Relaxed structures from a DFT study of O on As's site at the Ga core of the Frank partial of vacancy type in GaAs (F-43m)

They can include metastable forms and reference structures, such as a clean host or a free molecule. Learned potentials proposed many of the starting structures, and made any amorphous part.

The defect in the dipole's cell (As307Ga308O, charge +1), relaxed in r2SCAN:
616
Lattice="21.3215 -21.2769 -1.8854 20.0624 21.2769 1.9412 0 0 16.0337" pbc="T T T"
Ga 29.521 -1.703 -0.079
Ga 26.288 -11.045 0.032
As 26.287 -8.586 0.037
Ga 28.53 -7.62 0.021
As 33.071 -7.44 0.031
Ga 7.868 -6.658 0.042
Ga 35.284 -6.26 0.046
As 28.512 -5.214 0.038
As 7.917 -4.187 0.031
As 35.294 -3.734 0.049
Ga 10.279 -3.633 -0.032
Ga 3.364 -2.966 0.03
Ga 26.327 -1.276 0.016
As 3.51 -0.481 0.044
As 37.735 -0.358 0.046
As 19.115 -18.348 0.091
Ga 21.503 -17.584 0.094
As 21.589 -15.122 0.072
Ga 23.946 -14.342 0.06
Ga 16.948 -14.112 0.076
As 23.971 -11.879 0.051
As 17 -11.648 0.069
Ga 19.346 -10.958 0.065
Ga 12.43 -10.421 0.076
As 19.375 -8.509 0.063
As 12.444 -7.966 0.088
Ga 21.695 -7.762 0.056
Ga 14.811 -7.403 0.059
As 21.699 -5.319 0.056
As 14.842 -4.971 0.061
Ga 23.995 -4.548 0.051
Ga 17.186 -4.337 0.068
Ga 30.535 -3.869 0.081
Ga 37.658 -2.853 0.055
As 24.06 -2.117 0.059
As 17.236 -1.918 0.09
Ga 19.549 -1.182 0.071
Ga 12.697 -0.604 0.095
Ga 14.943 2.113 0.219
As 12.589 1.729 0.871
Ga 9.472 7.571 1.782
As 7.363 6.182 1.938
As 14.089 7.657 1.923
As 9.531 10.035 1.873
Ga 11.682 11.338 1.906
Ga 27.464 -14.294 2.035
As 27.476 -11.791 2.041
Ga 29.687 -10.626 2.017
As 29.764 -8.161 2.036
Ga 25.149 -7.765 2.045
Ga 31.891 -6.783 2.046
As 25.153 -5.314 2.046
Ga 27.409 -4.37 2.039
As 31.9 -4.273 2.05
As 4.512 -3.849 2.031
Ga 6.9 -3.179 2.033
Ga 34.068 -2.935 2.046
As 27.73 -1.94 2.029
As 7.181 -0.664 2.023
As 34.08 -0.316 2.027
Ga 4.825 0.309 2.021
Ga 31.875 0.952 1.968
As 4.975 2.812 2.01
As 32.156 3.439 2.014
Ga 7.38 3.601 2.017
Ga 34.541 4.018 2.02
As 25.297 4.346 2.027
As 18.529 4.518 2.046
Ga 27.647 4.887 2.025
Ga 20.817 5.298 2.029
As 34.652 6.502 2.011
As 27.732 7.324 1.999
As 20.842 7.736 1.993
Ga 30.107 7.836 2.004
Ga 23.157 8.471 1.998
Ga 16.336 8.58 1.963
As 30.126 10.295 1.996
As 23.188 10.913 1.981
As 16.309 11.022 1.95
Ga 25.531 11.582 1.983
Ga 18.615 11.859 1.964
As 25.567 14.032 1.975
As 18.643 14.315 1.956
Ga 20.984 15.096 1.965
As 21.055 17.555 1.96
As 22.69 -18.413 2.101
Ga 17.945 -17.495 2.092
As 25.124 -15.152 2.067
As 18.067 -15.019 2.079
Ga 20.429 -14.282 2.077
As 20.481 -11.82 2.068
As 13.547 -11.353 2.069
Ga 22.817 -11.049 2.058
Ga 15.898 -10.728 2.073
As 22.841 -8.591 2.056
As 15.92 -8.278 2.074
As 8.961 -7.588 2.053
Ga 18.266 -7.632 2.068
Ga 11.308 -6.98 2.063
As 18.288 -5.195 2.073
As 11.323 -4.496 2.069
Ga 20.6 -4.461 2.064
Ga 13.729 -4.125 2.067
As 20.667 -2.025 2.07
As 13.698 -1.729 2.075
Ga 22.967 -1.255 2.064
Ga 16.073 -1.082 2.081
Ga 38.965 0.45 2.054
As 22.981 1.171 2.057
As 16.239 1.31 2.098
Ga 25.294 1.941 2.061
Ga 18.502 2.089 2.073
Ga 13.987 5.262 2.127
As 11.564 4.746 2.539
As 12.731 1.492 3.386
As 10.846 6.888 3.661
Ga 12.893 8.284 3.903
As 12.888 10.72 3.92
As 15.15 14.25 3.942
As 17.512 17.594 3.949
As 19.98 20.87 3.949
Ga 26.277 -11.043 4.046
As 26.282 -8.583 4.048
As 12.447 -7.953 4.044
Ga 28.51 -7.582 4.03
As 33.079 -7.468 4.044
As 28.501 -5.186 4.042
Ga 30.55 -3.871 4.044
As 35.289 -3.738 4.049
Ga 3.363 -2.97 4.026
Ga 29.515 -1.705 4.031
As 3.513 -0.485 3.998
Ga 1.178 0.39 3.993
As 30.56 0.472 4.049
Ga 35.36 0.514 4.037
Ga 15.023 2.109 4.03
As 8.553 2.606 4.046
As 35.621 3.041 4.03
Ga 3.758 3.647 3.995
As 21.908 4.446 4.039
Ga 31.12 4.448 4.037
Ga 24.215 5.184 4.045
Ga 17.423 5.343 4.047
As 31.215 6.907 4.015
Ga 33.575 7.466 4.018
As 24.271 7.611 4
As 17.435 7.776 3.988
Ga 26.614 8.251 3.982
Ga 19.731 8.58 3.998
As 26.646 10.686 3.982
As 19.749 11.028 3.975
Ga 29.019 11.227 3.998
Ga 15.132 11.771 3.951
Ga 22.076 11.788 3.982
As 22.124 14.244 3.971
Ga 24.479 14.953 3.98
Ga 17.472 15.124 3.955
Ga 19.883 18.394 3.957
As 19.118 -18.349 4.097
Ga 21.506 -17.587 4.104
As 21.588 -15.124 4.083
Ga 23.943 -14.346 4.074
Ga 16.948 -14.115 4.081
As 23.964 -11.881 4.063
As 17.002 -11.651 4.074
Ga 19.348 -10.957 4.072
Ga 12.437 -10.407 4.058
As 19.378 -8.508 4.07
Ga 21.7 -7.761 4.061
Ga 14.81 -7.382 4.084
Ga 7.861 -6.653 4.056
Ga 35.28 -6.265 4.057
As 21.707 -5.317 4.063
As 14.834 -4.945 4.094
Ga 24.006 -4.548 4.052
Ga 17.182 -4.333 4.078
As 7.903 -4.179 4.062
Ga 37.648 -2.853 4.061
As 24.092 -2.116 4.058
As 17.228 -1.913 4.069
Ga 19.536 -1.171 4.059
Ga 26.363 -1.248 4.051
Ga 12.704 -0.795 4.136
As 37.713 -0.357 4.052
Ga 8.252 0.101 4.148
As 26.404 1.135 4.068
As 19.55 1.259 4.096
Ga 21.85 2.013 4.057
As 28.736 4.074 4.053
As 15.161 4.504 4.088
Ga 10.269 -3.656 4.176
Ga 11.021 3.089 4.252
As 10.351 -1.237 4.816
Ga 28.633 1.782 4.833
Ga 9.559 7.324 5.788
As 9.6 9.876 5.834
As 7.351 6.142 5.901
As 13.988 7.532 5.94
Ga 11.684 11.31 5.926
Ga 27.498 -14.315 6.048
As 27.492 -11.806 6.037
Ga 29.716 -10.668 5.958
As 29.776 -8.187 6.004
Ga 31.889 -6.778 6.035
Ga 27.407 -4.362 6.041
As 31.901 -4.267 6.04
As 4.475 -3.864 6.039
Ga 22.947 -1.264 6.049
Ga 4.676 0.33 6.028
Ga 38.982 0.448 6.049
Ga 25.218 1.905 6.05
As 4.958 2.814 5.999
As 32.157 3.39 6.039
Ga 7.379 3.593 6.019
Ga 34.531 4.012 6.034
As 25.335 4.332 6.03
Ga 27.666 5.039 6.022
Ga 20.799 5.287 6.042
As 34.652 6.497 6.024
As 27.714 7.435 6.009
As 20.854 7.728 5.997
Ga 30.11 7.856 6.014
Ga 16.247 8.514 5.981
Ga 23.165 8.474 5.999
As 30.135 10.311 6.006
As 23.189 10.913 5.987
As 16.281 10.978 5.961
Ga 25.535 11.567 5.992
Ga 18.592 11.837 5.974
As 25.566 14.021 5.987
As 18.63 14.3 5.962
Ga 20.975 15.087 5.971
As 21.051 17.55 5.96
As 22.703 -18.411 6.111
Ga 17.954 -17.49 6.098
As 25.143 -15.152 6.074
As 18.069 -15.014 6.088
Ga 20.429 -14.279 6.085
As 20.481 -11.817 6.077
As 13.538 -11.331 6.076
Ga 22.815 -11.045 6.067
Ga 15.898 -10.74 6.078
As 22.84 -8.587 6.065
As 15.922 -8.296 6.076
Ga 25.147 -7.759 6.051
As 8.974 -7.59 6.059
Ga 18.265 -7.636 6.075
Ga 11.358 -7.107 6.076
As 25.152 -5.309 6.056
As 18.285 -5.201 6.078
As 11.409 -4.679 6.083
Ga 20.597 -4.466 6.066
Ga 13.742 -4.021 6.101
Ga 6.841 -3.18 6.063
Ga 34.082 -2.948 6.054
As 20.641 -2.032 6.066
As 27.745 -1.936 6.054
As 13.849 -1.577 6.144
Ga 16.195 -1.039 6.091
As 6.929 -0.648 6.082
As 34.134 -0.341 6.058
Ga 31.93 0.857 6.115
As 22.936 1.162 6.054
As 16.039 1.364 6.134
Ga 18.368 2.104 6.078
As 18.498 4.53 6.07
Ga 13.891 5.081 6.073
As 12.104 3.437 6.383
As 10.38 -1.201 7.343
Ga 28.632 1.785 7.329
As 10.705 6.864 7.846
Ga 12.826 8.206 7.94
As 12.871 10.672 7.94
Ga 26.29 -11.042 8.044
As 26.289 -8.583 8.049
Ga 28.532 -7.614 8.017
As 28.515 -5.205 8.031
As 7.917 -4.186 8.047
Ga 30.535 -3.853 8.008
Ga 10.279 -3.632 7.985
Ga 3.364 -2.967 8.045
As 24.07 -2.111 8.045
Ga 8.337 0.197 7.963
Ga 1.181 0.393 8.029
Ga 35.414 0.518 8.033
As 26.388 1.133 8.04
As 19.541 1.25 8.05
Ga 21.831 2.009 8.045
As 8.588 2.814 8.046
As 35.635 3.043 8.035
Ga 3.779 3.647 8.003
As 28.733 4.1 8.011
As 21.91 4.442 8.039
Ga 31.123 4.448 8.023
Ga 24.211 5.19 8.008
As 31.217 6.909 8.022
Ga 33.574 7.482 8.021
As 24.264 7.616 8.01
As 17.444 7.775 7.981
Ga 26.606 8.255 8.026
Ga 19.738 8.576 7.991
As 26.64 10.688 8.009
As 19.749 11.024 7.979
Ga 29.011 11.231 8.005
Ga 15.112 11.754 7.958
Ga 22.075 11.782 7.988
As 15.146 14.241 7.951
As 22.115 14.236 7.978
Ga 24.465 14.943 7.985
Ga 17.47 15.121 7.963
As 17.516 17.593 7.951
Ga 19.891 18.396 7.962
As 20.011 20.873 7.951
As 19.127 -18.344 8.102
Ga 21.512 -17.581 8.107
As 21.593 -15.119 8.087
Ga 23.949 -14.34 8.075
Ga 16.958 -14.106 8.092
As 23.973 -11.876 8.066
As 17.005 -11.643 8.086
Ga 19.35 -10.954 8.081
Ga 12.43 -10.418 8.092
As 19.378 -8.506 8.079
As 12.445 -7.964 8.105
Ga 21.698 -7.759 8.069
Ga 14.812 -7.401 8.076
As 33.071 -7.438 8.052
Ga 7.867 -6.656 8.058
Ga 35.286 -6.263 8.071
As 21.703 -5.316 8.071
As 14.843 -4.97 8.078
Ga 23.999 -4.542 8.055
Ga 17.187 -4.337 8.084
As 35.298 -3.739 8.061
Ga 37.661 -2.856 8.068
As 17.237 -1.918 8.108
Ga 26.336 -1.254 8.059
Ga 19.55 -1.181 8.088
Ga 12.697 -0.603 8.114
As 3.511 -0.481 8.056
As 37.748 -0.361 8.059
As 15.102 4.52 8.117
Ga 17.379 5.344 8.08
Ga 29.535 -1.677 8.154
As 30.57 0.504 8.223
Ga 14.942 2.115 8.234
Ga 10.728 4.352 8.164
As 12.589 1.73 8.889
Ga 9.471 7.571 9.805
As 14.09 7.656 9.942
As 9.531 10.035 9.897
Ga 11.681 11.339 9.936
Ga 29.682 -10.621 10.037
Ga 27.392 -4.349 9.998
As 31.898 -4.204 10.025
As 4.511 -3.848 10.048
Ga 6.9 -3.179 10.05
As 27.706 -1.929 10.012
As 7.179 -0.664 10.04
Ga 4.824 0.31 10.036
Ga 25.226 1.96 10.003
As 4.974 2.813 10.026
Ga 7.379 3.601 10.034
Ga 34.57 4.029 10.044
As 25.282 4.359 10.034
Ga 27.629 4.91 10.018
Ga 20.816 5.296 10.042
As 7.363 6.181 9.956
As 34.663 6.51 10.026
As 27.722 7.341 10.018
As 20.841 7.734 10.009
Ga 30.098 7.851 10.014
Ga 23.155 8.47 10.012
Ga 16.337 8.579 9.98
As 30.124 10.305 10.012
As 23.187 10.913 9.998
As 16.309 11.021 9.966
Ga 25.528 11.587 10.003
Ga 18.616 11.858 9.98
As 25.565 14.035 9.993
As 18.643 14.314 9.969
Ga 20.984 15.095 9.981
As 21.055 17.555 9.971
As 22.692 -18.411 10.118
Ga 17.973 -17.488 10.108
As 25.124 -15.15 10.084
As 18.078 -15.012 10.096
Ga 20.438 -14.277 10.093
Ga 27.463 -14.293 10.052
As 20.486 -11.816 10.084
As 27.474 -11.786 10.058
As 13.545 -11.354 10.085
Ga 22.821 -11.045 10.073
Ga 15.898 -10.729 10.089
As 22.842 -8.587 10.07
As 15.92 -8.279 10.091
As 29.748 -8.145 10.051
Ga 25.149 -7.763 10.054
As 8.959 -7.585 10.07
Ga 18.266 -7.632 10.084
Ga 11.308 -6.979 10.08
Ga 31.877 -6.791 10.056
As 25.146 -5.311 10.06
As 18.289 -5.196 10.089
As 11.323 -4.496 10.086
Ga 20.601 -4.462 10.078
Ga 13.73 -4.125 10.084
Ga 34.119 -2.928 10.073
As 20.679 -2.027 10.083
As 13.699 -1.729 10.093
Ga 22.986 -1.263 10.068
Ga 16.075 -1.083 10.099
As 34.202 -0.324 10.063
Ga 38.995 0.455 10.056
As 22.938 1.166 10.05
As 16.243 1.31 10.109
Ga 18.509 2.087 10.08
As 32.184 3.457 10.062
As 18.529 4.517 10.061
Ga 13.989 5.261 10.145
Ga 32.087 0.976 10.244
As 11.566 4.744 10.557
As 12.737 1.491 11.404
As 10.848 6.885 11.68
Ga 12.896 8.28 11.924
As 12.892 10.716 11.942
Ga 28.51 -7.55 12.046
Ga 3.365 -2.969 12.044
As 3.516 -0.485 12.016
Ga 29.619 -0.093 11.977
Ga 1.183 0.393 12.011
O 31.434 0.472 12.028
Ga 15.032 2.107 12.046
As 35.659 3.043 12.043
Ga 3.759 3.648 12.013
As 28.746 4.047 12.017
Ga 31.132 4.475 12.044
As 31.202 6.925 12.026
Ga 33.575 7.463 12.031
As 24.266 7.61 12.018
As 17.437 7.774 12.004
Ga 26.607 8.256 11.999
Ga 19.733 8.578 12.015
As 26.643 10.689 12.002
As 19.75 11.026 11.991
Ga 29.015 11.232 12.014
Ga 15.136 11.765 11.969
Ga 22.077 11.787 11.999
As 15.158 14.243 11.96
As 22.125 14.243 11.988
Ga 24.479 14.955 11.999
Ga 17.479 15.12 11.972
As 17.522 17.589 11.959
Ga 19.891 18.392 11.971
As 20 20.869 11.96
As 19.128 -18.345 12.121
Ga 21.513 -17.584 12.125
As 21.592 -15.12 12.102
Ga 23.947 -14.341 12.092
Ga 16.956 -14.11 12.097
As 23.968 -11.873 12.081
As 17.005 -11.648 12.091
Ga 19.351 -10.955 12.089
Ga 26.281 -11.033 12.063
Ga 12.435 -10.41 12.075
As 26.283 -8.564 12.065
As 19.38 -8.507 12.087
As 12.446 -7.956 12.061
Ga 21.702 -7.761 12.077
As 33.075 -7.454 12.059
Ga 14.809 -7.384 12.101
Ga 7.86 -6.653 12.075
Ga 35.291 -6.275 12.075
As 21.707 -5.317 12.079
As 28.445 -5.112 12.059
As 14.833 -4.946 12.111
Ga 24.003 -4.542 12.068
Ga 17.182 -4.334 12.094
As 7.902 -4.179 12.079
Ga 30.652 -4.173 12.063
As 35.316 -3.748 12.067
Ga 37.678 -2.859 12.079
As 24.119 -2.114 12.072
As 17.235 -1.915 12.085
Ga 26.408 -1.26 12.067
Ga 19.546 -1.176 12.075
As 37.789 -0.366 12.069
Ga 35.475 0.513 12.051
As 26.178 1.124 12.069
As 19.543 1.255 12.112
Ga 21.84 2.011 12.07
As 8.554 2.605 12.063
As 21.901 4.443 12.056
As 15.164 4.501 12.104
Ga 24.205 5.181 12.059
Ga 17.426 5.34 12.064
Ga 10.269 -3.657 12.192
Ga 12.704 -0.796 12.152
Ga 8.251 0.101 12.165
Ga 11.023 3.087 12.269
As 10.351 -1.237 12.832
Ga 28.285 1.861 12.897
Ga 32.096 0.926 13.828
Ga 9.559 7.323 13.804
As 7.351 6.143 13.918
As 9.598 9.88 13.851
Ga 11.683 11.311 13.942
Ga 29.711 -10.666 13.971
As 29.759 -8.175 14.023
As 34.219 -0.334 14.038
Ga 4.675 0.331 14.048
As 4.958 2.815 14.017
As 32.182 3.424 14.01
Ga 7.38 3.592 14.036
Ga 34.565 4.022 14.038
As 25.326 4.328 14.05
Ga 27.666 5.011 14.024
As 34.66 6.504 14.038
As 27.713 7.413 14.014
As 13.993 7.525 13.956
As 20.854 7.726 14.016
Ga 30.104 7.862 14.03
Ga 16.25 8.51 13.998
Ga 23.165 8.471 14.02
As 30.13 10.314 14.022
As 23.189 10.911 14.006
As 16.286 10.974 13.979
Ga 25.534 11.567 14.013
Ga 18.596 11.835 13.991
As 25.565 14.021 14.006
As 18.635 14.298 13.98
Ga 20.978 15.087 13.988
As 21.054 17.55 13.978
As 22.703 -18.411 14.133
Ga 17.952 -17.491 14.119
As 25.142 -15.151 14.093
As 18.067 -15.014 14.105
Ga 20.428 -14.28 14.103
Ga 27.497 -14.314 14.064
As 20.48 -11.818 14.094
As 27.488 -11.803 14.054
As 13.536 -11.334 14.092
Ga 22.814 -11.046 14.085
Ga 15.897 -10.742 14.095
As 22.837 -8.588 14.084
As 15.921 -8.298 14.093
Ga 25.143 -7.763 14.075
As 8.973 -7.594 14.077
Ga 18.264 -7.638 14.092
Ga 11.357 -7.108 14.093
Ga 31.876 -6.795 14.058
As 25.14 -5.313 14.075
As 18.283 -5.204 14.095
As 11.409 -4.68 14.1
Ga 20.595 -4.471 14.085
Ga 27.382 -4.352 14.119
As 31.9 -4.206 14.099
Ga 13.742 -4.023 14.118
As 4.475 -3.863 14.058
Ga 6.841 -3.18 14.081
Ga 34.125 -2.931 14.058
As 20.648 -2.038 14.084
As 27.703 -1.94 14.106
Ga 22.961 -1.28 14.073
Ga 16.196 -1.04 14.106
As 6.929 -0.648 14.101
Ga 39.003 0.452 14.084
As 22.879 1.147 14.094
Ga 25.137 1.909 14.129
Ga 18.374 2.103 14.101
As 18.499 4.528 14.09
Ga 13.893 5.075 14.09
Ga 20.799 5.284 14.064
As 13.85 -1.577 14.16
As 16.043 1.363 14.153
As 12.105 3.432 14.401
As 10.381 -1.202 15.359
Ga 28.616 1.763 15.36
As 30.619 0.453 15.854
As 10.707 6.862 15.86
Ga 8.337 0.196 15.98
Ga 3.779 3.648 16.023
As 28.744 4.082 16.015
Ga 31.133 4.445 16.033
Ga 24.217 5.184 16.042
As 31.214 6.907 16.026
Ga 33.574 7.478 16.039
As 24.266 7.61 16.031
As 17.445 7.774 16
Ga 12.828 8.202 15.952
Ga 26.612 8.237 16.043
Ga 19.739 8.576 16.01
As 12.875 10.668 15.95
As 26.642 10.674 16.023
As 19.75 11.023 15.998
Ga 29.011 11.227 16.026
Ga 15.116 11.75 15.974
Ga 22.075 11.782 16.006
As 15.152 14.237 15.969
As 22.115 14.236 15.997
Ga 24.466 14.944 16.003
Ga 17.475 15.119 15.98
As 17.523 17.591 15.977
Ga 19.897 18.395 15.983
As 20.024 20.872 15.977
Ga 1.18 0.393 16.057
Ga 35.394 0.52 16.086
As 26.377 1.113 16.076
As 19.539 1.249 16.083
Ga 21.828 2.009 16.101
As 8.588 2.813 16.063
As 35.631 3.044 16.054
As 21.914 4.441 16.062
As 15.103 4.518 16.135
Ga 17.38 5.344 16.099
Ga 10.729 4.349 16.18
